First-principles data

crystal; system; theory; remark; ground-state C partial charge from intrinsic atomic orbitals [e]
SiO2 layer on the 4H-SiC(1-100) surface; "C atom (bonded to 4 Si at 1.86 to 2.03 Å; 2.9 Å from the defect's centre; 1.0 Å into the 4H-SiC from the interface) at interstitial H (charge -1; 1.2 Å into the amorphous SiO2 from the interface) in a stack"; hybrid DFT (HSE06); "one small model of the interface; its carriers may lie in a trap of the stack's own; atoms move off their sites; the H stays a proton, with its electrons on the stack's own atoms"; -1.12